Q: What does RPBE//rev-vdW-DF2 give for the reaction IrCl3* + Zn* → IrCl2* + ZnCl* on the Ir(111) surface (remark: this method puts whole depositions too far uphill; a bond is so stretched that an adsorbate may be little more than its pieces)?
A: The reaction energy (each species adsorbed separately) is -0.93 eV.

Task: estimate the rev-vdW-DF2 result for the reaction SiH2Cl* → SiH2* + Cl* on Si-terminated TiSi(210) (axes b < c < a) (remark: not checked against measurements).
Answer: reaction energy (each species adsorbed separately) -0.14 eV

Task: estimate the rev-vdW-DF2 result for the reaction MoNCl2* → MoNCl* + Cl* on Mo/N-terminated β-Mo2N(001) (remark: this method puts whole depositions too far uphill).
Answer: reaction energy (each species adsorbed separately) -0.22 eV

Q: What does rev-vdW-DF2//r2SCAN+rVV10 give for the reaction C4H7O* + H2 → butanal + H* at a full inhibitor layer of butanal (bound by butanal → C4H7O* + ½ H2; 5.9 per nm²) on clean Mo(110) (1.54 nm² periodic slab model) (remark: r2SCAN+rVV10 missed its lab check on layers' densities and losses; the reference surface relaxed to a lower form)?
A: The reaction energy (from the separated reactants to the adsorbed products) is -0.73 eV, the reaction energy (from the separated reactants to the separated products) is 0.86 eV and the desorption energy of the gaseous product is 1.59 eV.

Task: estimate the RPBE//r2SCAN+rVV10 result for the etch step (*Si)SiF3 → *SiF + SiF2(g) (SiF2 leaving; once the site has reacted with 2 F2) on Si(110) with a single fluorine atom chemisorbed on each first-layer silicon atom (lateral cell size: 1.25 nm²) (remark: not checked against measurements; may include the relief of strain in an etched pit).
Answer: reaction energy (to the adsorbed products, before desorption) 0.25 eV

Q: What does rev-vdW-DF2//r2SCAN+rVV10 give for the reaction SiMe3(NMe2) → SiMe3* + NMe2* (SiMe3(NMe2) = (dimethylamino)trimethylsilane) on clean Cu(110) (1.08 nm² periodic slab model) (remark: not checked against measurements)?
A: The reaction energy (from the separated reactants to the adsorbed products) is -0.72 eV.

Q: What does optB88-vdW//rev-vdW-DF2 give for the reaction tmeda* → CH3N(CH3)CH2CHN(CH3)CH3* + H* on Al/Co-terminated CoAl(110) (tmeda: tetramethylethylenediamine) (remark: not checked against measurements)?
A: The reaction energy (each species adsorbed separately) is -0.39 eV.

Task: estimate the r2SCAN+rVV10//rev-vdW-DF2 result for the reaction WOF2* → WF2* + O* on W(110) (remark: this method puts whole depositions too far uphill).
Answer: reaction energy (each species adsorbed separately) -0.76 eV

Q: What does rev-vdW-DF2 give for Cl loss from SiCl2OCH(CH3)2* to give SiClOCH(CH3)2* and Cl* on Si-terminated C49-TiSi2(021) (a axis shortest, b axis longest) (remark: not checked against measurements)?
A: The reaction energy (each species adsorbed separately) is -0.42 eV.

Q: What does HSE06-D3(BJ)//r2SCAN+rVV10 give for the reaction [C4H9O3P]H* + Mo(NtBu)2(NMe2)2 → [C4H9O3P]Mo(NtBu)2(NMe2)* + HNMe2 (Mo(NtBu)2(NMe2)2 = bis(tert-butylimido)bis(dimethylamido)molybdenum) at a full inhibitor layer of butylphosphonic acid (bound by BuPO3H2 + OH* → PC4H10O3* + H2O; 3.4 per nm²) on a-SiO2 with an OH site density of 4.1 sites/nm² (1.45 nm² periodic slab model) (remark: not checked against measurements; one patch of a glass that a learned potential made; the slab has a lower form)?
A: The reaction energy (from the separated reactants to the adsorbed products) is -0.83 eV and the reaction energy (from the separated reactants to the separated products) is -0.48 eV.

Task: estimate the rev-vdW-DF2//r2SCAN+rVV10 result for the reaction H* + H* → H2(g) (recombinative desorption) at neighbouring atoms of two dimers in one row (Si-H and Si-H) on unrelaxed (coherent) Si0.75Ge0.25(001)-(2×1) layer with the in-plane lattice of Si, −1.0% strain, H-terminated surface (2.36 nm² simulation cell) (remark: not checked against measurements; one random arrangement of the alloy).
Answer: reaction energy (to the separated products) 2.27 eV, reaction energy (to the adsorbed products, before desorption) 2.19 eV and desorption energy of the gaseous product 0.08 eV

Task: estimate the r2SCAN+rVV10//rev-vdW-DF2 result for the reaction CHNH* → HCN* + H* on Ru(10-15) (remark: not checked against measurements).
Answer: reaction energy (each species adsorbed separately) -0.44 eV

Task: estimate the optB88-vdW//rev-vdW-DF2 result for decomposition of adsorbed CH3OH to adsorbed CH3 and adsorbed OH on Al/Rh-terminated RhAl(110) (remark: not checked against measurements).
Answer: reaction energy (each species adsorbed separately) -0.58 eV

Q: What does r2SCAN+rVV10 give for the reaction Mo(PhEt)2 → C16H19Mo* + H* (by C-H scission, on the surface's metal atoms; Mo(PhEt)2 = bis(ethylbenzene)molybdenum) at a full inhibitor layer of 3-hexyne (bound by hexyne → C6H9* + ½ H2; 2.8 per nm²), less one molecule per cell, on bare TiN(100) (1.78 nm² cell) (remark: not checked against measurements; a spectator ligand has slipped on or left its metal; a structure isn't fully relaxed)?
A: The reaction energy (from the separated reactants to the adsorbed products) is 0.20 eV.

Q: What does rev-vdW-DF2 give for splitting of chemisorbed AlBr3 into adsorbed AlBr2 and a bromine adatom on Al-terminated Al3Ti(110) (remark: this method puts whole depositions too far uphill)?
A: The reaction energy (each species adsorbed separately) is 0.06 eV.

Task: estimate the r2SCAN+rVV10//rev-vdW-DF2 result for the reaction SiN(CH3)2* → N(CH3)2* + Si* on Ru/Si-terminated CsCl-type RuSi(110) (remark: not checked against measurements).
Answer: reaction energy (each species adsorbed separately) 1.25 eV

Q: What does optB88-vdW//r2SCAN+rVV10 give for the reaction MoCl5 → MoCl4* + Cl* at a full inhibitor layer of ethanol (bound by EtOH + OH* → C2H5O* + H2O; 4.7 per nm²) on a-Ta2O5 with an OH site density of 4.7 sites/nm² (1.27 nm² periodic slab model) (remark: not checked against measurements; in the adsorbed product the ligand only bridges to the surface; one patch of a glass that a learned potential made; the slab has a lower form)?
A: The reaction energy (from the separated reactants to the adsorbed products) is -0.24 eV.

Task: estimate the r2SCAN+rVV10//rev-vdW-DF2 result for the dissociation of adsorbed SiHOH into adsorbed OH and SiH on the Si-terminated Mo3Si(110) surface (remark: not checked against measurements).
Answer: reaction energy (each species adsorbed separately) 0.31 eV

Task: estimate the r2SCAN+rVV10 result for the etch step *OH + *OH → *O + H2O(g) (H2O forming from OH and a neighbouring OH; once the site has reacted with 2 HF) on bare a-HfO2 slab (in-plane supercell area: 1.19 nm2) (remark: not checked against measurements; one patch of a glass that a learned potential made; other bonds change too; the initial surface may have a lower form).
Answer: reaction energy (to the separated products, at the best site found) 1.10 eV

Q: What does RPBE//rev-vdW-DF2 give for HI* → H* + I* on Si-terminated NbSi2(10-12) (remark: not checked against measurements)?
A: The reaction energy (each species adsorbed separately) is -1.63 eV.

Q: What does r2SCAN+rVV10//rev-vdW-DF2 give for the reaction Rh(Me-amd)(CO)2* + H* → Rh(CO)2* + HMe-amd* on Si-terminated MnP-type RhSi(011) (axes b < a < c) (HMe-amd: N,N'-dimethylacetamidine, Me-amd: N,N'-dimethylacetamidinate) (remark: this method puts whole depositions too far uphill)?
A: The reaction energy (each species adsorbed separately) is -0.52 eV.

Task: estimate the rev-vdW-DF2 result for the reaction Al(CH3)F* → Al(CH3)* + F* on Al-terminated γ-TiAl(110) (remark: this method puts whole depositions too far uphill).
Answer: reaction energy (each species adsorbed separately) 0.30 eV

Q: What does HSE06-D3(BJ)//r2SCAN+rVV10 give for the reaction OH* + EtOH → OEt* + H2O (EtOH = ethanol) on model of the native oxide film on cobalt, wurtzite CoO(0001) with bridging OH at a surface density of 5.7 nm⁻² (1.40 nm² periodic slab model) (remark: not checked against measurements)?
A: The reaction energy (from the separated reactants to the adsorbed products) is -1.28 eV, the reaction energy (from the separated reactants to the separated products) is 0.47 eV, the reaction energy (from the separated reactants to the separated products, with the surface annealed) is -0.12 eV and the desorption energy of the gaseous product is 1.74 eV.

Q: What does RPBE//rev-vdW-DF2 give for splitting of chemisorbed SiF2I into adsorbed SiFI and a fluorine adatom on Si-terminated TaSi2(10-12) (remark: not checked against measurements)?
A: The reaction energy (each species adsorbed separately) is 0.39 eV.

Q: What does RPBE//rev-vdW-DF2 give for the loss of one Cl atom from adsorbed RhCl(CO)2 to the Rh(111) surface, leaving Rh(CO)2* and Cl*, at an oxygen precoverage of 9.9 atoms per nm² (periodic surface cell of 1.01 square nanometres) (remark: this method puts whole depositions too far uphill; the layer rearranges into a higher form than its reference, and a lower one may exist; the search may have missed a lower arrangement of the layer)?
A: The reaction energy (each species adsorbed separately) is 0.42 eV.

Task: estimate the r2SCAN+rVV10//rev-vdW-DF2 result for the reaction SiCl2N(CH3)2* → N(CH3)2* + SiCl2* on Si-terminated IrSi(011) (axes b < a < c) (remark: not checked against measurements).
Answer: reaction energy (each species adsorbed separately) 0.25 eV

Task: estimate the r2SCAN+rVV10 result for the reaction Hf(NMe2)3* → Hf(NMe2)2* + NMe2* (further dissociation; following Hf(NMe2)4 → Hf(NMe2)3* + NMe2*; the grafted Hf is bonded to two O of the surface) on bare amorphous InGaZnO4 (1.16 nm² cell) (remark: not checked against measurements; one patch of a glass that a learned potential made; other bonds change too; the initial surface has a lower form).
Answer: reaction energy -0.07 eV

Q: What does optB88-vdW//rev-vdW-DF2 give for bond cleavage in CH3C* yielding CH2C* + H* on ε-TaN(10-11) terminated by N atoms (remark: not checked against measurements)?
A: The reaction energy (each species adsorbed separately) is -0.40 eV.